Simulation summary

crystal & space group & functional & result \\
\hline
MoSeTe & P63mc, No. 186 & PBE+D3(BJ) & wavenumber of the lowest-lying optical phonon at the Brillouin zone centre (negative if imaginary) 31.31 1/cm; mean high-frequency relative permittivity 16.55; polarization-averaged long-wavelength refractive index 4.069 \\
Bi2SSeTe & R3m, No. 160 & PBE+D3(BJ) & wavenumber of the lowest-lying optical phonon at the Brillouin zone centre (negative if imaginary) 40.08 1/cm \\
Li2NbBiO6 & R-3, No. 148 & PBEsol & wavenumber of the lowest-lying optical phonon at the Brillouin zone centre (negative if imaginary) 127.3 1/cm \\
In2Ga3As5 & C2 & PET-OMat-S (machine-learned potential) & wavenumber of the lowest-lying optical phonon at the Brillouin zone centre (negative if imaginary) 65.32 1/cm \\